CdTi2Si2N5 [R-3m] by r2SCAN+rVV10 -> formation energy per atom -1.37 eV/atom
NbReSi [P-62m] by DFT-r2SCAN -> solar absorption efficiency of a flat surface 45 %, luminous transmittance in daylight (200 nm film) 0.0 %, reflectivity R(λ = 633 nm) 52 %, plasmonic FOM (−Re ε/Im ε) at 633 nm 0.00, reflectance difference between polarizations at 633 nm 9 points
B2O3 [P3_2] by r2SCAN+rVV10 (remark: without LO-TO splitting) -> highest phonon wavenumber at q = 0 (without LO–TO splitting) 1530 1/cm
Cs2TeI2Cl4 [C2/m] by r2SCAN, of the electrons alone, at long wavelengths -> linear birefringence 0.343, n 1.971
LiCdBr3 [R3c] by r2SCAN+rVV10 -> V/N 25.3 Å3/atom
Li2PtF [P6_3/mmc] by r2SCAN+rVV10 -> spin polarization P of the electric current (P < 0 for minority spin) 0.0 %, rms Fermi velocity 9.86 10⁵ m/s, resistivity scaling figure of merit ρ_0 × λ 15.4 10⁻¹⁶ Ω m², ρ × λ (best axis) 10.4 10⁻¹⁶ Ω m², largest principal value of the plasma frequency tensor 6.95 eV
CdSnP2 [Pna2_1] by DFT-HSE06 -> calculated energy gap 1.26 eV; vs lab value: CdSnP2 (chalcopyrite, I-42d): band gap 1.16 eV (300 K, direct, undoped)
BaCuScSe3 [Cmcm] by DFT-r2SCAN -> calculated Kane energy at the minimum direct band gap 0.02 eV